iron cobalt aluminum silicide (Fe<sub>5</sub>CoAl<sub>3</sub>Si<sub>3</sub>) (space group Imm2)
functional: TM
remark: doubtful: it includes the strain energy of another functional's geometry
energy of mixing from Co2AlSi and Fe2AlSi in the Fm-3m structure: -24.88 meV/atom